{"formula": "Ti3NbCN3", "sg": "R3m", "case": "Bi substituting for Ti (site 1 of 3), 1 in 12", "xc": "r2SCAN", "remark": "doubtful: it includes the strain energy of another functional's geometry", "substitution energy E_sub [eV]": 9.16}
{"formula": "HfWO4", "sg": "Cmmm, #65", "case": "silicon dopant on a tungsten site (Si_{W}), 1-in-4 replacement", "xc": "PBEsol", "substitution energy E_sub [eV]": -2.78}
{"formula": "zincblende ZnS", "case": "bromine dopant on a sulfur site (Br_{S}), 1-in-16 replacement", "xc": "PBE", "remark": "doubtful: it includes the strain energy of another functional's geometry", "substitution energy E_sub [eV]": 1.84}
{"formula": "BC2N", "sg": "P2221, #17", "case": "oxygen dopant on a nitrogen site (O_{N}), -0.8% biaxial strain in the (010) plane, 1/8 doping", "xc": "r2SCAN", "substitution energy E_sub [eV]": 1.28}
{"formula": "In2GaAs2Sb", "sg": "P3m1, #156", "case": "magnesium dopant on a gallium site (Mg_{Ga}), 1-in-4 replacement", "xc": "PBEsol", "substitution energy E_sub [eV]": -0.43}
{"formula": "ordered W0.5Mo0.5Se2", "sg": "Pmma, #51", "case": "sulfur dopant on a selenium site (S_{Se}) (next to 2 Mo and 1 W), 1-in-16 replacement", "xc": "rev-vdW-DF2", "remark": "doubtful: it includes the strain energy of another functional's geometry", "substitution energy E_sub [eV]": -0.70}
{"formula": "HfWCN", "sg": "P3m1, #156", "case": "niobium dopant on a hafnium site (Nb_{Hf}), 1-in-9 replacement", "xc": "PBE", "substitution energy E_sub [eV]": 0.06}
{"formula": "Ga4Al3Sb7", "sg": "Cm, #8", "case": "arsenic dopant on an antimony site (As_{Sb}) (site 1 of 7), 1-in-21 replacement", "xc": "PBE", "remark": "doubtful: it includes the strain energy of another functional's geometry", "substitution energy E_sub [eV]": -0.44}
{"formula": "MgZnSnGeO6", "sg": "R3, #146", "case": "indium dopant on a magnesium site (In_{Mg}), 1-in-4 replacement", "xc": "PBE", "remark": "doubtful: it includes the strain energy of another functional's geometry", "substitution energy E_sub [eV]": 3.97}
{"formula": "ordered Sn0.2Si0.8C", "sg": "Cm, #8", "case": "nitrogen dopant on a carbon site (N_{C}) (site 5 of 5), 1-in-15 replacement", "xc": "PW91", "remark": "doubtful: it includes the strain energy of another functional's geometry", "substitution energy E_sub [eV]": -0.26}
{"formula": "MgZn4O5", "sg": "I4/mmm", "case": "Ga substituting for Zn (site 2 of 2), 1 in 20", "xc": "r²SCAN+rVV10", "remark": "doubtful: it includes the strain energy of another functional's geometry", "substitution energy E_sub [eV]": 0.77}
{"formula": "HfNbC2", "sg": "P4/mmm, #123", "case": "zirconium dopant on a hafnium site (Zr_{Hf}), 1-in-8 replacement", "xc": "r2SCAN", "substitution energy E_sub [eV]": 0.28}
{"formula": "WMoSSe3", "sg": "P3m1, #156", "case": "niobium dopant on a molybdenum site (Nb_{Mo}), 1-in-4 replacement", "xc": "PET-OMat-S+D3(BJ) (machine-learned potential)", "substitution energy E_sub [eV]": -0.65}
{"formula": "Co4SiGe3", "sg": "R3", "case": "Sb substituting for Si, 1 in 4", "xc": "PW91", "remark": "doubtful: it includes the strain energy of another functional's geometry", "substitution energy E_sub [eV]": 1.73}
{"formula": "WMoCuAl5", "sg": "P4/mmm, #123", "case": "cobalt dopant on a copper site (Co_{Cu}), 1-in-4 replacement", "xc": "PBE", "substitution energy E_sub [eV]": 0.53}
{"formula": "ordered Mg0.375Zn0.625O", "sg": "Imm2, #44", "case": "cadmium dopant on a magnesium site (Cd_{Mg}) (site 2 of 3), 1-in-6 replacement", "xc": "PBE+D3(BJ)", "substitution energy E_sub [eV]": 3.54}